Calculated properties

HSE06 gives orthorhombic SnCaSe2 (Cmcm, #63) a calculated minimum vertical gap between the valence and conduction bands of 0.62 eV and a calculated band-gap energy (incl. SOC) of 0.58 eV. r²SCAN predicts that Mg2Cu (I4/mcm) has a G of 27 GPa and a Young's modulus E of 71 GPa. r²SCAN gives rhombohedral Zr2Hf4CsN7 (R-3m, #166) a magnetic moment per atom of 0.00 μB per atom. r²SCAN predicts that hexagonal GaFe3Si2 (P6/mmm, #191) has a magnetic moment per atom of 0.00 μB per atom. r²SCAN+rVV10 predicts that Hg2CdZnS4 (I-42m) has a heat of formation of -0.54 eV atom⁻¹. r²SCAN gives the (10-11) surface of hexagonal Co3HfB2 (P6/mmm, #191) (without spin polarization) a surface energy per unit area of 3.10 J/m^2. r²SCAN gives the (131) surface of orthorhombic Au6Ba5 (Cmmm, #65) a surface energy per unit area of 0.47 J/m^2. r²SCAN gives LuInF6 (R-3) a G of 17 GPa and a Young's modulus E of 30 GPa. r²SCAN predicts that the (170) surface of orthorhombic Nb2B3 (Cmcm, #63) has an E_vac − E_F of 4.43 eV. r²SCAN+U predicts that triclinic Ni7Ag24SrF48 (P-1, #2) has a site magnetic moment (max.) of 1.69 μ_B, a magnetisation μ_0M of 0.06 T and an energetic preference for ferromagnetism over the lowest-lying alternative ordering of -50 meV per magnetic atom. an optimally tuned hybrid (PBE-based) gives Pb2MgSe3 (P-3m1) a tuned SR EXX fraction of 23.4 % and a spatial spread of the Wannier orbital on which the hybrid functional is tuned of 5.04 Å². r²SCAN predicts that orthorhombic SnPtTe (Pca2_1, #29) has a V/N of 23.4 Å^3/atom. r²SCAN gives rhombohedral Pt3Pd5As16 (R-3, #148) a magnetic moment per atom of 0.00 μB per atom. r²SCAN+rVV10 predicts that monoclinic indium(II) telluride (InTe) (C2/m, #12) has a heat of formation of -0.43 eV atom⁻¹. Experiment gives InTe (I4/mcm) a formation enthalpy of -17.2 kcal/mol, or -0.373 eV/atom (298 K). r²SCAN+rVV10 predicts that monoclinic Bi11Ni8Er11 (C2, #5) has a heat of formation of -0.82 eV atom⁻¹. the study of doping limits (r²SCAN, against HSE06's band edges) gives trigonal Mo2Be2Mg2CaN6 (P-3m1, #164) a p-type pinning energy relative to the VBM of -1.60 eV and an n-type doping limit below the CBM of 0.46 eV. r²SCAN predicts that orthorhombic Zn6Pd38As (Amm2, #38) (remark: the magnetic order is undecided) has a magnetic moment per atom of 0.13 μB per atom. r²SCANh predicts that Mg12BeS13 (R3) has a V/N of 21.9 Å^3/atom. r²SCAN+rVV10 gives hexagonal Pt7Li9NaAs4 (P-6, #174) a heat of formation of -0.52 eV atom⁻¹. HSE06+D3 predicts that orthorhombic aluminum oxide iodide (AlOI) (Pca2_1, #29) has a calculated minimum vertical gap between the valence and conduction bands of 2.91 eV, a calculated band-gap energy (incl. SOC) of 2.69 eV, a ρ_calc of 4.30 g cm⁻³ and an energy above the convex hull of competing phases of 91 meV atom⁻¹. r²SCAN gives the neutral V_In defect in orthorhombic Sn2InS4 (Cmmm, #65) (In-rich conditions) a formation energy E_f of 3.17 eV. HSE06 gives monoclinic tin(II) tungstate (SnWO4) (P2_1/c, #14) a calculated minimum vertical gap between the valence and conduction bands of 3.43 eV, a calculated band-gap energy (incl. SOC) of 3.36 eV, a ρ_calc of 6.53 g cm⁻³ and an energy above the convex hull of competing phases of 14 meV atom⁻¹. In the lab, SnWO4 (β, P213) shows a band gap of 2.7 eV (approximate). In the lab, SnWO4 (β, cubic, P213) shows a band gap of 2.6 eV. r²SCAN predicts that hexagonal PbZr4C3 (P6_3/mmc, #194) has a V/N of 15.8 Å^3/atom. r²SCAN gives triclinic Au2La4LiAs8 (P1, #1) a heat of formation of -1.07 eV atom⁻¹. PET-MAD, on structures that it relaxed and DFT didn't predicts that the (100) surface of monoclinic OsNaO3 (P2_1/m, #11) (remark: on (100), next to O) has a MLIP energy of adjacent coadsorbed H2 fragments (MLIP-relaxed structures) of 1.28 eV. HSE06 predicts that Cs3LuH6 (P-1) has a V/N of 24.4 Å^3/atom. r²SCAN predicts that orthorhombic Ga2Zr3Ge3Te (Pmmn, #59) has a ρ_calc of 7.19 g cm⁻³, a cohesive energy of 4.74 eV atom⁻¹ and a DOS at E_F of 0.398 per eV per atom. r²SCAN gives orthorhombic Ti5Mg2C2N5 (Immm, #71) a bulk modulus B of 247 GPa. r²SCAN predicts that trigonal Ca3Sr2SF8 (P-3m1, #164) has a heat of formation of -3.97 eV atom⁻¹. r²SCAN+rVV10 predicts that OsAs4 (P21/c) has a calculated minimum vertical gap between the valence and conduction bands of 0.40 eV. r²SCAN gives the (0001) surface of YPtAs (P-6m2) an E_vac − E_F of 2.16 eV. r²SCAN+rVV10 gives orthorhombic Ti3CsO6 (Immm, #71) (remark: the magnetic order is undecided) a site magnetic moment (max.) of 0.25 μ_B, a magnetisation μ_0M of 0.08 T and an energetic preference for ferromagnetism over the lowest-lying alternative ordering of 0.0 meV per magnetic atom.